Computed values

HTeSe2 [C2/m] was studied in r2SCAN+rVV10, where its imaginary dielectric function ε2 (interband only) at 3 eV equals 8.7 and its imaginary dielectric function ε2 (interband only) at 5 eV equals 2.4.

cubic Tb₅Mg₂₄ [I-43m] was studied in r2SCAN, where its plasma frequency equals 2.63 eV, its root mean square (RMS) electron velocity on the Fermi surface equals 3.28 ×10⁵ m/s and its product of electrical resistivity ρ and carrier mean free path λ equals 27.0 ×10⁻¹⁶ Ω m².